Task: estimate the DD-RSH-CAM result for Sc3InN4 in I4/mmm (at 4.5 GPa).
Answer: theoretical smallest direct gap 1.903 eV

Q: What does rev-vdW-DF2 give for Ga4SiO8 in C2/m, #12 (+4.5% biaxial strain parallel to (001), zero out-of-plane strain)?
A: The theoretical smallest direct gap is 1.933 eV.

Task: estimate the DFT-HSE06 result for NaCdIrH6 in F-43m, #216 (at a pressure of 2.5 GPa).
Answer: theoretical smallest direct gap 5.182 eV

Task: estimate the DFT-HSE06 result for GaPSSe3 in P1 (on the lattice of AlPSSe3).
Answer: theoretical smallest direct gap 2.977 eV

Task: estimate the r2SCAN+D4 result for Rb2K3NaO2Te in Pmm2, #25.
Answer: theoretical smallest direct gap 0.865 eV

Q: What does DFT-HSE06 give for In2GaAlP3Sb in Cm (+2% biaxial strain in the (001) plane)?
A: The theoretical smallest direct gap is 0.961 eV, the energy relative to the unstrained cell is 6.260 meV/atom and the mean in-plane stress, positive in tension is 1.966 GPa.

Task: estimate the DFT-r2SCAN result for CdZn3Hg2S5Se in Cm, #8 (with the lattice vectors of MgZn3Hg2S5Se).
Answer: theoretical smallest direct gap 0.894 eV

Q: What does GW (G0W0@HSE06) give for KInCl3 in R3, #146 (biaxial ε∥ = -0.5%, (0001) plane)?
A: The theoretical smallest direct gap is 4.912 eV.

Task: estimate the WC result for CdTe.
Answer: theoretical smallest direct gap 0.523 eV
When it is measured, the band gap is 1.45 eV (cubic).

Q: What does optB88-vdW give for Li2LaAlO4 in I-42m, #121 (biaxial ε∥ = +0.8%, (110) plane)?
A: The theoretical smallest direct gap is 4.713 eV.

Task: estimate the LAK result for chalcopyrite ZnGeSb2.
Answer: theoretical smallest direct gap 0.341 eV

Task: estimate the PBE0 result for Sn2PbSiO8 in Imm2, #44.
Answer: theoretical smallest direct gap 2.912 eV